Simulation summary

compound & system & theory & mean Ru-O nearest-neighbour distance for bonds between added atoms and the substrate [Å] \\
\hline
hcp Ru(10-10) roughened by 0.5 monolayer of its own atoms on random lattice sites and then with 7.6 O atoms per nm², deposited at random and annealed & mean of 2 samples, cut with its top layer 0.78 Å above the next, 92 Å² surface cell & r2SCAN & 2.03 \\